* monoclinic Ta2O5(100) on top of hexagonal InGaO3(0001): r2SCAN+rVV10 work of separation 1.41 J/m², shortest interatomic distance across the interface 1.81 Å, interface dipole 1.12 eV
* 4H SiC(11-20) on Cm AlGa3N4(010) [wurtzite (11-20)]: r2SCAN+rVV10 work of separation 4.45 J/m², shortest interatomic distance across the interface 1.79 Å, interface dipole 1.23 eV
* trigonal MgI2(0001) on top of rosiaite-type PbSb2O6(10-11): r2SCAN+rVV10 work of separation 0.249 J/m², shortest interatomic distance across the interface 3.32 Å, interface dipole -0.389 eV
* tetragonal ZrO2(100) on top of β-TeO3(11-20), fit 2: r2SCAN+rVV10 work of separation 1.86 J/m², shortest interatomic distance across the interface 1.84 Å, interface dipole -1.69 eV
* cubic HfC(100) on top of WC-type MoP(10-10): r2SCAN+rVV10 work of separation 2.93 J/m², shortest interatomic distance across the interface 1.84 Å, work function of HfC minus that of MoP -1.33 eV
* monoclinic Pb2O3(10-2) on top of orthorhombic PbZrO3(011): r2SCAN+rVV10 work of separation 1.15 J/m², shortest interatomic distance across the interface 2.15 Å, interface dipole -0.506 eV
* orthorhombic PtGeSe(010) on top of orthorhombic BaCeO3(010): r2SCAN+rVV10 work of separation 0.584 J/m², shortest interatomic distance across the interface 3.24 Å, interface dipole 1.71 eV
* cubic SrF2(111) on top of rhombohedral RbErS2(0001): r2SCAN+rVV10 work of separation 0.197 J/m², shortest interatomic distance across the interface 3.03 Å, interface dipole 0.317 eV
* hexagonal TaS2(0001) on top of tetragonal TiAl(101): r2SCAN+rVV10 work of separation 2.32 J/m², shortest interatomic distance across the interface 2.37 Å, work function of TaS2 minus that of TiAl 1.69 eV
* P63mc MgTe(10-10) on Fm-3m BaS(100): r2SCAN+rVV10 work of separation 0.568 J/m², shortest interatomic distance across the interface 2.47 Å, interface dipole 1.98 eV
* hexagonal Sm(0001) on top of orthorhombic LaAsTe(101): r2SCAN+rVV10 (remark: this method failed a lab check: work of separation) work of separation 1.70 J/m²
* cubic NaF(100) on top of cubic Rb2TeCl6(100): r2SCAN+rVV10 work of separation 0.149 J/m², shortest interatomic distance across the interface 2.84 Å, interface dipole -0.155 eV
* tetragonal Hf3Te2(001) on top of rhombohedral Al2O3(11-23): r2SCAN+rVV10 (remark: this method failed a lab check: work of separation) work of separation 0.599 J/m²
* pyrochlore Gd2Ti2O7(110) on top of orthorhombic BaZnF4(010): r2SCAN+rVV10 work of separation 0.816 J/m², shortest interatomic distance across the interface 1.97 Å, interface dipole -1.01 eV
* cubic V3Sn(110) on top of cubic BaSnO3(110): r2SCAN+rVV10 (remark: this method failed a lab check: work of separation) work of separation 3.90 J/m²
* monoclinic CuAl(001) on top of cubic CaS(100): r2SCAN+rVV10 (remark: this method failed a lab check: work of separation) work of separation 0.941 J/m²
* hexagonal BN(0001) on top of rhombohedral AgScO2(0001): r2SCAN+rVV10 work of separation 0.611 J/m², shortest interatomic distance across the interface 2.41 Å, interface dipole -0.623 eV
* B1 NaI(100) on top of orthorhombic BaTiO3(100): r2SCAN+rVV10 work of separation 0.412 J/m², shortest interatomic distance across the interface 2.47 Å, interface dipole 0.256 eV
* InSe(0001) [P63/mmc] on top of hexagonal MoTe2(0001): r2SCAN+rVV10 work of separation 0.243 J/m², shortest interatomic distance across the interface 3.71 Å, interface dipole 0.100 eV
* trigonal CaO2H2(0001) on top of tetragonal CuGaS2(101): r2SCAN+rVV10 work of separation 0.259 J/m², shortest interatomic distance across the interface 1.94 Å, interface dipole -1.56 eV
* cubic TiC(100) on top of rhombohedral Ni3Se2(10-11): r2SCAN+rVV10 work of separation 1.37 J/m², shortest interatomic distance across the interface 1.94 Å, work function of TiC minus that of Ni3Se2 -0.0346 eV
* film of Ti(0001) on C-terminated Ti3AlC(001) (antiperovskite structure): r2SCAN+rVV10 work of separation 4.00 J/m², work of adhesion (limited to the metal's work of cohesion) 4.00 J/m², contact angle 48.4 degrees, film–substrate separation 1.78 Å
* tetragonal LaOF(001) on top of tetragonal BaTiO3(100): r2SCAN+rVV10 work of separation 2.04 J/m², shortest interatomic distance across the interface 1.92 Å, interface dipole 1.07 eV
* hexagonal AlN(11-20) on top of tetragonal Ca3BN3(110): r2SCAN+rVV10 work of separation 1.84 J/m², shortest interatomic distance across the interface 1.99 Å, interface dipole 2.72 eV
* trigonal MgBr2(0001) on top of tetragonal Ga2Te5(121), fit 2: r2SCAN+rVV10 work of separation 0.187 J/m², shortest interatomic distance across the interface 3.69 Å, interface dipole -0.109 eV
* body-centered tetragonal In(001) on top of tetragonal HgCdTe2(001) [zincblende (100)]: r2SCAN+rVV10 (remark: this method failed a lab check: work of separation) work of separation 0.424 J/m²
* TiO2(112) [I41/amd] on top of orthorhombic Bi2TeO6(010): r2SCAN+rVV10 work of separation 1.42 J/m², shortest interatomic distance across the interface 1.97 Å, interface dipole 0.288 eV
* Fm-3m NaBr(100) on I-42d CuInTe2(001): r2SCAN+rVV10 work of separation 0.116 J/m², shortest interatomic distance across the interface 3.35 Å, interface dipole -0.0761 eV
* cuprite Cu2O(111) on top of cubic ZnGa2O4(111), fit 2: r2SCAN+rVV10 work of separation 1.90 J/m², shortest interatomic distance across the interface 1.88 Å, interface dipole 0.748 eV
* orthorhombic V2C(111) on top of rock-salt MgO(100): r2SCAN+rVV10 (remark: this method failed a lab check: work of separation) work of separation 1.55 J/m²
* film of TiAl(101) on Al-terminated Ti2AlN(0001) (211 MAX structure): r2SCAN+rVV10 work of separation 3.01 J/m², work of adhesion (limited to the metal's work of cohesion) 3.01 J/m², contact angle 62.1 degrees, film–substrate separation 2.31 Å
* fcc Cu(100) on top of tetragonal Cu2HgGeS4(001): r2SCAN+rVV10 (remark: this method failed a lab check: work of separation) work of separation 1.27 J/m²